Computed values

Decohesion at a (111) layer of lead atoms substituting for silicon in silicon in Fd-3m (1.95 Pb per nm² or 1 per 4 primitive cells of the plane, neutral cell, cut between atomic planes 2.36 Å apart) was studied in DFT (r2SCAN) (remark: on a k-mesh that may miss the band edges), where its computed Eg with the two halves rigidly pulled apart by 0.25 Å equals 0.45 eV, its computed Eg with the two halves rigidly pulled apart by 0.45 Å equals 0.38 eV, its computed Eg with the two halves rigidly pulled apart by 0.6 Å equals 0.32 eV, its computed Eg with the two halves rigidly pulled apart by 0.65 Å equals 0.29 eV, its computed Eg with the two halves rigidly pulled apart by 0.9 Å equals 0.16 eV and its computed Eg with the two halves rigidly pulled apart by 1.4 Å equals 0.00 eV.